Zr4IrGa (P4/mcc) by r2SCAN meta-GGA -> EFG tensor eigenvalue V_zz for Ir -26.6 ×10²¹ V/m², asymmetry parameter of the electric field gradient at Ir 0.00
Rh3Ir (I4/mmm) by r2SCAN meta-GGA -> EFG tensor eigenvalue V_zz for Ir -0.46 ×10²¹ V/m², asymmetry parameter of the electric field gradient at Ir 0.00, size of the Ir NMR quadrupolar coupling C_Q 9.17 MHz, highest nuclear quadrupole resonance frequency of iridium 4.59 MHz
Cs5PtBi2 (R-3m) by r²SCAN+rVV10 -> EFG tensor eigenvalue V_zz for Pt -27.8 ×10²¹ V/m², asymmetry parameter of the electric field gradient at Pt 0.00
CoRuIr2 (I4/mmm) by r2SCAN meta-GGA -> EFG tensor eigenvalue V_zz for Co -1.01 ×10²¹ V/m², size of the Co NMR quadrupolar coupling C_Q 10.3 MHz, highest nuclear quadrupole resonance frequency of cobalt 2.20 MHz
AuTeBr7 (P-1) by r²SCAN+rVV10 -> EFG tensor eigenvalue V_zz for Au 4.31 ×10²¹ V/m², asymmetry parameter of the electric field gradient at Au 0.67, size of the Au NMR quadrupolar coupling C_Q 57.0 MHz, highest nuclear quadrupole resonance frequency of gold 30.6 MHz
Bi6IrO12 (R-3) by r2SCAN meta-GGA -> EFG tensor eigenvalue V_zz for Ir 4.50 ×10²¹ V/m², asymmetry parameter of the electric field gradient at Ir 0.00
HgZn(SCN)4 (I-4) by r2SCAN meta-GGA -> EFG tensor eigenvalue V_zz for C -3.62 ×10²¹ V/m²
Sr5Pt2Ga5 (C2/m) by r2SCAN meta-GGA -> EFG tensor eigenvalue V_zz for Pt 23.3 ×10²¹ V/m², asymmetry parameter of the electric field gradient at Pt 0.55
Na2CaIrCl8 (P2/m) by r²SCAN+rVV10 -> EFG tensor eigenvalue V_zz for Ir -31.6 ×10²¹ V/m², asymmetry parameter of the electric field gradient at Ir 0.26, size of the Ir NMR quadrupolar coupling C_Q 623 MHz, highest nuclear quadrupole resonance frequency of iridium 315 MHz
MgRhPtSn (I-4m2) by r2SCAN meta-GGA -> EFG tensor eigenvalue V_zz for Pt 14.2 ×10²¹ V/m², asymmetry parameter of the electric field gradient at Pt 0.00
CaPt2ZnGa (I-4m2) by r2SCAN meta-GGA -> EFG tensor eigenvalue V_zz for Pt -21.0 ×10²¹ V/m², asymmetry parameter of the electric field gradient at Pt 0.12
Rb2AuCdO (P21/m) by r²SCAN+rVV10 -> EFG tensor eigenvalue V_zz for Au -33.1 ×10²¹ V/m², asymmetry parameter of the electric field gradient at Au 0.36, size of the Au NMR quadrupolar coupling C_Q 438 MHz, highest nuclear quadrupole resonance frequency of gold 224 MHz